Simulation summary

## Ba<sub>2</sub>GeTe<sub>2</sub>Se<sub>2</sub> in P2<sub>1</sub>/m, no. 11, selenium-on-germanium antisite, in the growth that favours it most
r²SCAN+rVV10 with HSE06 band edges results
remark: further charges may be stable
E<sub>f</sub>(q = +2, E<sub>F</sub> = E<sub>VBM</sub>): 1.84 eV
E<sub>f</sub>(q = +1, E<sub>F</sub> = E<sub>VBM</sub>): 1.98 eV
E<sub>f</sub>(q = 0, E<sub>F</sub> = E<sub>VBM</sub>): 1.93 eV

## Ba2N in P-3m1
r²SCAN+rVV10 results
E<sub>form</sub>: -0.64 eV atom⁻¹

## Li<sub>5</sub>TaO<sub>5</sub> in C2/m, no. 12, hydrogen interstitial
DD-RSH-CAM results
(+/-) thermodynamic transition level above the valence band edge: 4.63 eV
(+/-) thermodynamic transition level below the conduction band edge: 2.67 eV

## AgNTe<sub>2</sub> in Cmmm, no. 65, (101) facet, terminated by 2 Te, with 2 Ag beneath
r²SCAN+rVV10 results
work function Φ: 4.82 eV

## NbN in Fm-3m, dilute Co solute
r²SCAN results
remark: it replaces Nb; with a chemical potential of -0.69 eV for the replaced atom
impurity solution energy relative to its pure element: 1.13 eV

## FeNi<sub>3</sub> in C2/m, no. 12, (20-1) facet, terminated by a half-occupied layer of Fe, with Ni beneath
r²SCAN results
site-projected magnetic moment of the outermost Fe atoms: 3.15 μ_B
site-projected magnetic moment of the outermost Ni atoms: 0.88 μ_B

## chalcopyrite CuBSe<sub>2</sub> in I-42d, no. 122, substitutional cobalt impurity at the copper site, in the growth that favours it most
r²SCAN with HSE06 band edges results
E<sub>form</sub> (E<sub>F</sub> at midgap): 0.92 eV

## FeSi4As4 in P1, Fe vacancy
r²SCAN with HSE06 band edges results
number of unpaired electrons (q = 0): 0.00
number of unpaired electrons (q = -1): 1
number of unpaired electrons (q = -2): 0.00

## Aurivillius-phase SrBi<sub>2</sub>Nb<sub>2</sub>O<sub>9</sub> in Cmc2<sub>1</sub>, no. 36, substitutional fluorine impurity at the oxygen site, site 4a at 0 0.3 0.46
r²SCAN with HSE06 band edges results
remark: further charges may be stable
number of unpaired electrons (q = +1): 0.00
number of unpaired electrons (q = 0): 1

## In3AlSb4 in I-42m, Sb on Al's site
r²SCAN+rVV10 with HSE06 band edges results
PL FWHM (300 K, electron capture, initial charge +2): 0.18 eV

## polar orthorhombic HfO<sub>2</sub> in Pca2<sub>1</sub>, no. 29, substitutional lanthanum impurity at the hafnium site paired with a substitutional scandium impurity at the hafnium site
r²SCAN results
remark: the host may rearrange around La_Hf–Sc_Hf(0)
E<sub>bind</sub> (La<sub>Hf</sub><sup>0</sup> + Sc<sub>Hf</sub><sup>0</sup> ⇌ (La<sub>Hf</sub>-Sc<sub>Hf</sub>)<sup>0</sup>, energy released on pairing): 0.67 eV

## spinel Y<sub>2</sub>ZnSe<sub>4</sub>, substitutional magnesium impurity at the yttrium site, in the growth that favours it most
r²SCAN+rVV10 with HSE06 band edges results
remark: further charges may be stable
E<sub>form</sub> (E<sub>F</sub> at midgap): 0.84 eV

## ZnTe in P6<sub>3</sub>mc, no. 186, substitutional cobalt impurity at the zinc site, site 2b at 1/3 2/3 0.12
r²SCAN+rVV10 with HSE06 band edges results
remark: further charges may be stable
no-phonon line energy for hole trapping by the defect in charge state -1: 1.39 eV
reorganisation energy λ for hole capture by a centre of charge -1: 0.16 eV
average vibrational quantum for hole capture by a center of charge -1: 18 meV
lower limit of the Huang-Rhys parameter for hole capture at q = -1: 9.0
classical energy barrier for hole capture by multiphonon emission at charge -1: 2.33 eV
vertical emission energy for radiative hole capture by the -1 state: 1.22 eV

## Lu<sub>4</sub>Zr<sub>3</sub>O<sub>12</sub> in P1, no. 1, zirconium-on-lutetium antisite, site 1a at 0.09 0.55 0.25
HSE06 results
(+/0) thermodynamic transition level above the valence band edge: 5.11 eV
donor ionization energy (+/0): 0.84 eV

## SrIn<sub>4</sub> in I4/mmm, no. 139, (101) facet, In-terminated, with In and In beneath
r²SCAN results
work function Φ: 4.20 eV

## Li<sub>7</sub>Nb<sub>8</sub>O<sub>24</sub> in P1, no. 1, (001) facet, LiO-terminated, with O beneath, from the bulk band edges
HSE06 results
CBM depth below vacuum: 5.02 eV

## Ba<sub>4</sub>YPt<sub>3</sub>O<sub>12</sub> in C2/m, no. 12, (010) facet, terminated by 2 O, with 2 O and Ba<sub>4</sub>YPt<sub>3</sub>O<sub>4</sub> beneath
r²SCAN results
work function Φ: 5.10 eV

## SnTe in Pnma, no. 62, missing tellurium atom
r²SCAN+rVV10 with HSE06 band edges results
remark: further charges may be stable
(2+/0) thermodynamic transition level above the valence band edge: 0.19 eV
(2+/0) thermodynamic transition level below the conduction band edge: 0.28 eV

## TiSiO<sub>4</sub> in F-43m, no. 216, substitutional cobalt impurity at the titanium site
r²SCAN with HSE06 band edges results
number of unpaired electrons (q = 0): 5
number of unpaired electrons (q = -1): 4
number of unpaired electrons (q = -2): 3

## Sb2S6O21 in P-1, (001) surface, ending in O over O and S
r²SCAN+rVV10 results
perpendicular relaxation of the outermost oxygen atoms away from the slab's central plane: 0.05 Å

## MgSn2O3 in Pnma, (001) surface, ending in O over MgSn, from the bulk band edges
HSE06 results
CBM depth below vacuum: 2.92 eV

## Mg3HgS4 in P-43m, S vacancy, in the growth that favours it most
r²SCAN with HSE06 band edges results
remark: further charges may be stable
E<sub>form</sub> (E<sub>F</sub> at midgap): 2.42 eV

## LaRh<sub>2</sub>P<sub>2</sub> in P4/nmm, no. 129, (101) facet, terminated by a half-occupied layer of La, with RhP beneath
r²SCAN results
perpendicular relaxation of the outermost lanthanum atoms away from the slab's central plane: -0.20 Å

## ordered Mg<sub>0.5</sub>Zn<sub>0.5</sub>Se<sub>0.5</sub>S<sub>0.5</sub> in R3m, no. 160, pair of Mg_Zn and Zn_Mg antisite defects, charge: 0
r²SCAN results
swap energy ΔE<sub>swap</sub> for two nearby atoms: 0.15 eV